Simulation summary

r2SCAN run on Sr4MgPd intermetallic (F-43m, no. 216) finished: atomic volume = 38.1 A^3/atom
r2SCAN+rVV10 run on CsSrAsSe4 (P212121) finished: atomic volume = 32.8 A^3/atom